Q: What does r2SCAN meta-GGA give for P on Si's site with added H near the interface of HfO2 on Si(001) (3.1 Å into the Si from interface 1, the upper (001) face of Si against HfO2) (remark: one site in one model; its depth differs with its charge; this method missed its lab check)?
A: The equilibrium O-H bond length, charge state +2 is 0.970 Å, the harmonic wavenumber of the O-H stretching vibration for charge state +2 is 3630 1/cm, the anharmonic O-H stretch wavenumber, charge state +2 is 3406 1/cm, the harmonic O–D stretching frequency, charge state +2 is 2643 1/cm and the anharmonic ν(O-D), q = +2 is 2524 1/cm.

Task: estimate the r2SCAN meta-GGA result for a Ga vacancy with added 3 H near the interface of amorphous SiO2 on amorphous InGaZnO4 (2.6 Å into the amorphous InGaZnO4 from interface 1) (remark: one site in one model; this method missed its lab check).
Answer: equilibrium O-H bond length, charge state 0 0.967 Å, harmonic wavenumber of the O-H stretching vibration for charge state 0 3733 1/cm, anharmonic O-H stretch wavenumber, charge state 0 3556 1/cm, harmonic O–D stretching frequency, charge state 0 2718 1/cm and anharmonic ν(O-D), q = 0 2623 1/cm

Task: estimate the r2SCAN meta-GGA result for a Ga dangling bond (backed by three N) with added OH near the interface of SiO2 on the polar faces of GaN (0.7 Å into the GaN from interface 1, the Ga face, (0001), of GaN against SiO2) (remark: one site in one model; the passivant also bonds to other atoms; its depth differs with its charge; this method missed its lab check).
Answer: equilibrium O-H bond length, charge state 0 0.968 Å, harmonic wavenumber of the O-H stretching vibration for charge state 0 3726 1/cm, anharmonic O-H stretch wavenumber, charge state 0 3552 1/cm, harmonic O–D stretching frequency, charge state 0 2713 1/cm and anharmonic ν(O-D), q = 0 2620 1/cm